Calculated properties

## AcMgGeBr (space group R-3m, No. 166), under an applied pressure of 1 GPa
HSE06+D3(BJ) results
calculated electronic band gap: 1.31 eV

## InIrZrMg (space group F-43m, No. 216)
r²SCAN results
volume per atom: 17.9 A^3/atom

## GeBi2SeTe3 (space group R3m, No. 160), +2.4% (11-20) biaxial strain
GFN1-xTB (tight binding) results
volume per atom: 28.0 A^3/atom

## vanadium diboride (space group R-3m, No. 166), keeping the WB2 lattice
WC results
electronic density of states near the Fermi level (within about 0.2 eV): 0.564 states/eV per atom
Fermi velocity averaged over the Fermi surface: 3.869 10⁵ m/s

## AgBTe2 (space group C2/m, No. 12)
HISS results
calculated electronic band gap: 0.00 eV

## CuNiIrBa (space group R3m, No. 160), +1.6% (0001) biaxial strain
BLYP results
volume per atom: 23.3 A^3/atom

## Hg4MgSTe4 (space group I-4m2, No. 119), -0.75% (001) biaxial strain
r2SCAN+D4 results
total energy per atom referenced to zero strain: 0.441 meV/atom
average of the two in-plane principal stresses (tension taken as positive): -0.290 GPa

## SnZn2GeSb4 (space group I-4, No. 82)
SevenNet-l3i5 (machine-learned potential) results
G_Hill: 11.33 GPa
modulus of elasticity (Hill average): 30.88 GPa
elastic constant C11: 48.31 GPa
elastic constant C12: 32.37 GPa
elastic constant C13: 31.56 GPa
elastic constant C33: 48.61 GPa

## NiMo (space group P4/mmm, No. 123)
r²SCAN results
volume per atom: 12.9 A^3/atom

## WAl6O12 (space group R-3, No. 148), under an applied pressure of 6 GPa
GGA-PBEsol results
static dielectric constant κ: 19.1

## silica (space group C2, No. 5), under uniaxial strain of +0.75% in the [100] direction
r²SCAN results
static dielectric constant κ: 3.3
expt.: unstrained SiO2 (amorphous): static permittivity 3.9 (298 K)

## InAlCu4Sc6 (space group I4/mmm, No. 139)
r2SCAN+rVV10 results
calculated electronic band gap: 0.00 eV

## CuScS2 (space group P-421m, No. 113)
MACE-MPA-0 (machine-learned potential) results
formation energy from the elements: -1.27 eV per atom

## AuAg2Y2Ca (space group I4mm, No. 107)
r2SCAN+SOC results
formation energy from the elements: -0.54 eV per atom

## Al2Cu2PdPtTi2 (space group P-4m2, No. 115)
SCAN results
volume per atom: 14.0 A^3/atom

## AuCaBa2 (space group Amm2, No. 38)
GGA-PBEsol results
volume per atom: 41.7 A^3/atom